Computed values

## PtCu5Zn6 (Immm), (001) surface, 5.7 Å film
SG4 results
DOS within ~0.2 eV of EF: 0.335 states/eV per atom